formula; case; theory; remark; result
α-cristobalite SiO2(101) with 4.9 single silanols per nm²; "band of the Si-O stretch of OH bonded to Si (mixed with the bend of OH bonded to Si; motion of the slab's own bonds; 10 modes per cell) at the reacting site before the step O-H* + RuCpEt(CO)2 → O-Ru(C5H5)(CO)2* + C2H6, 1.6 nm² cell"; r²SCAN+rVV10; such values missed their lab check in r2SCAN+rVV10; "harmonic wavenumber of the lowest mode in the band 888 cm-1; harmonic frequency ω of the band's highest-frequency mode 957 cm-1; harmonic IR band position for out-of-plane polarization 935 cm-1; IR frequency in the harmonic approximation, with the E-field along the surface 912 cm-1"
otherwise H-covered Si(111); band of the antisymmetric Ge-H stretch of GeH3 bonded to Si (4 modes per cell) at the reacting site after the step Ge2H6(g) → GeH3* + GeH3* (at two neighbouring top atoms (bare Si and bare Si)), 1.2 nm² cell; r²SCAN+rVV10; the product may have lower forms; "harmonic wavenumber of the lowest mode in the band 2138 cm-1; harmonic frequency ω of the band's highest-frequency mode 2148 cm-1"